* MgCdZn2Se4 (space group R3m), on the lattice of MgCdZn2S4: optB88-vdW calculated band gap 1.26 eV
* MnZn₁₂ (space group Im3̄): HSE06 calculated band gap 0.00 eV
* In₃Au₃AlAs₇ (space group R3m), on the lattice of In3Ga3AlAs7: r2SCAN calculated band gap 0.00 eV
* Si₆CSn₂Ge₃ (space group C2), -1.6% biaxial strain in the (001) plane: HISS calculated band gap 0.69 eV